Task: estimate the r²SCAN result for BCa2Ir2Si2 in C2/m, #12.
Answer: N(EF) with SOC 0.22 per eV per atom and cohesive energy per atom with spin-orbit coupling (SOC) 5.49 eV per atom

Q: What does r²SCAN give for B2MnV2 in Immm, #71?
A: The largest local spin moment inside an integration sphere is 1.79 μB.

Task: estimate the r2SCAN+rVV10 result for ClCuHgTe in Pbam, #55.
Answer: number of electrons in occupied 3d states per Cu atom 9.8, occupied Cu 3d band centre relative to the VBM -1.98 eV, number of electrons in occupied 5d states per Hg atom 9.9, occupied Hg 5d band centre relative to the VBM -7.17 eV, number of electrons in occupied 5s states per Te atom 1.8 and occupied Te 5s band centre relative to the VBM -12.03 eV

Task: estimate the r²SCAN result for TiFe in Pm-3m.
Answer: number of electrons in occupied 3d states per Ti atom 2.9, occupied Ti 3d band centre relative to EF -2.47 eV, number of electrons in occupied 3d states per Fe atom 7.0 and occupied Fe 3d band centre relative to EF -2.09 eV

Q: What does r²SCAN give for Co6P5Sc3 in Pmmn, #59?
A: The average QTAIM charge of Sc is 1.62 e, the average QTAIM charge of Co is -0.08 e and the average QTAIM charge of P is -0.88 e.

Q: What does r²SCAN give for Al2AuIrTi2 in P-6m2, #187?
A: The single-crystal elastic constant C11 is 296 GPa, the single-crystal elastic constant C12 is 152 GPa, the single-crystal elastic constant C13 is 94.8 GPa, the single-crystal elastic constant C33 is 209 GPa and the single-crystal elastic constant C44 is 39.4 GPa.

Q: What does r2SCAN+U+rVV10 give for Br2Cl2CrRb2 in Cmce, #64?
A: The effective density of states in the valence band at 300 K is 2.3e+20 per cm³, the spacing between the uppermost valence band and the next one of like spin is 0.08 eV and the energy distance to the opposite-spin VBM is 2.09 eV.

Q: What does r²SCAN give for Bi2Li3Se6Tm in C2/m, #12?
A: The electron mass 3° off the a-axis is 0.30 m_0, the electron m* (∥ b) is 0.31 m_0 and the electron effective mass at 3° from c* is 3.5 m_0.

Task: estimate the r²SCAN result for Hf2CuGe2 in C2/m (remark: metallic, and in good metals electrons carry most of the heat).
Answer: K/G 1.89, longitudinal sound velocity 4.75 km/s, vt 2.65 km/s, average sound speed v_avg 2.95 km/s, θD 343 K and minimum lattice thermal conductivity κ_min 0.86 W/(m K)

Task: estimate the GW (G0W0 from r2SCAN) result for GaLaO4Sr in I4mm, #107.
Answer: Z_VBM 0.77 and Z factor at the conduction band edge 0.83

Q: What does r2SCAN+U+rVV10 give for F6FeSn2 in P-1, #2?
A: The EFG Vzz (Fe) is 12.3 ×10²¹ V/m², the EFG asymmetry parameter η at the Fe site is 0.76, the EFG Vzz (Sn) is -13.3 ×10²¹ V/m² and the EFG asymmetry parameter η at the Sn site is 0.07.

Task: estimate the r2SCAN+rVV10 result for CaF6Sn2 in P-1, #2.
Answer: effective mass of electrons at an angle of 8° to the crystallographic b axis 0.51 m_0, electron mass 5° off the a-axis 1.3 m_0 and electron effective mass at 3° from c* 20 m_0

Task: estimate the r²SCAN result for Au4InSn3Sr2 in P-4m2, #115.
Answer: density of states at the Fermi level 0.38 per eV per atom

Q: What does HSE06 give for Cl in Cmce, #64?
A: The calculated bandgap is 3.80 eV.

Task: estimate the r²SCAN result for La2MgO6Ti in C2/m, #12.
Answer: mean Bader atomic volume of lanthanum 17.6 Å3, mean Bader atomic volume of magnesium 4.4 Å3, mean Bader atomic volume of titanium 6.6 Å3 and mean Bader atomic volume of oxygen 12.6 Å3

Task: estimate the r2SCAN+rVV10 result for C16H21AlClN in P-1.
Answer: number of electrons in occupied 2p states per N atom 3.7, occupied N 2p band centre relative to the VBM -5.41 eV, number of electrons in occupied 1s states per H atom 0.7, occupied H 1s band centre relative to the VBM -5.28 eV, number of electrons in occupied 3p states per Al atom 1.1 and occupied Al 3p band centre relative to the VBM -3.21 eV

Task: estimate the r²SCAN result for AgCo4Se8Zn in F-43m, #216.
Answer: single-crystal elastic constant C11 132 GPa, single-crystal elastic constant C12 74.1 GPa and single-crystal elastic constant C44 30.0 GPa

Q: What does r2SCAN+U give for F6SnTl2V in Pmmn, #59?
A: The average vanadium spin moment with its induced spin polarisation included is 3 μB.

Task: estimate the r2SCAN+U+rVV10 shifted to the HSE06 gap result for Cl6KPuV in P-31c, #163.
Answer: ordinary refractive index at 589 nm 1.78 and refractive index n in the crystallographic c direction at λ = 589 nm 1.70

Task: estimate the r2SCAN+rVV10 shifted to the HSE06 gap result for K2CdGeBr6 in R3.
Answer: calculated blueshift of the absorption onset from the bandgap 0.64 eV, optical absorption edge at 10 μm⁻¹ (direct transitions only) 3.14 eV, optical absorption coefficient for vertical transitions at a wavelength of 589 nm 0.00 per μm and maximum theoretical PV efficiency for a 0.5-micrometer-thick absorber (direct absorption only) 2.6 %

Q: What does r2SCAN shifted to the HSE06 gap give for NaEuAs2O7 in C2?
A: The static refractive index n(0) is 1.65, the electronic part of the relative permittivity (εel) is 2.73, the refractive index at a wavelength of 589 nm is 1.67, the long-wavelength refractive-index anisotropy is 0.035, the Δn(589 nm) is 0.039 and the νd is 41.

Q: What does r²SCAN give for CuNbPtZn in F-43m, #216?
A: The unscreened Drude plasma energy is 1.52 eV, the energy of the lowest-lying plasmon is 14.60 eV, the interband transition threshold is 0.46 eV, the plasmonic figure of merit −ε′/ε″ at 633 nm is 0.19, the solar energy absorption of an opaque layer is 43 % and the VLT (10 nm film) is 20 %.

Task: estimate the r²SCAN result for AgF4K3 in I4/mmm, #139.
Answer: mean Bader atomic volume of potassium 18.7 Å3, mean Bader atomic volume of silver 21.3 Å3 and mean Bader atomic volume of fluorine 16.0 Å3

Q: What does HSE06 give for Br6CrK2Li in P-3m1, #164?
A: The magnitude of the largest Cr magnetic moment within atomic spheres is 2.92 μB.

Q: What does r2SCAN+U give for AlIn2MoO6 in R3, #146?
A: The volume per atom is 11.3 Å³ per atom.

Task: estimate the HSE06 result for Ca3Fe2O18Se6 in R-3c, #167.
Answer: calculated minimum direct band gap 3.40 eV

Task: estimate the r²SCAN result for CsCl-type MgTl.
Answer: CIELAB lightness L* 82, colour parameter a* 35, b* -11 and C* (CIELAB color) 37

Task: estimate the r²SCAN result for Zr2NiAl in P21/m.
Answer: plasma frequency 3.03 eV, r.m.s. Fermi speed 2.95 ×10⁵ m/s, ρ0 × λ 17.2 ×10⁻¹⁶ Ω m², minimum plasma energy ħω_p 2.17 eV, maximum plasma frequency 3.53 eV and best-axis ρλ 12.6 ×10⁻¹⁶ Ω m²

Task: estimate the r2SCAN+rVV10 result for H2IS2Y in P21/m, #11.
Answer: mh* (2° from a*) 1.4 m_0, effective mass of holes at 2° to the c-axis 1.8 m_0 and m*h,b 2.6 m_0

Task: estimate the r²SCAN result for CuF6HgRb2 in I4/mmm, #139.
Answer: electron density-of-states effective mass 1.6 m_0, 300 K effective density of conduction-band states NC 4.9e+19 per cm³, energy distance to the next-lowest conduction band with the same spin orientation 2.17 eV, absolute energy difference between the majority- and minority-spin conduction band edges 0.68 eV, mh 2.7 m_0 and valence-band density-of-states effective mass 2.0 m_0

Q: What does r2SCAN+rVV10 give for RaCdOSe in P63mc?
A: The E_form is -1.81 eV per atom.

Task: estimate the r²SCAN result for AlPt3Rh in Cmcm, #63.
Answer: calculated bandgap 0.00 eV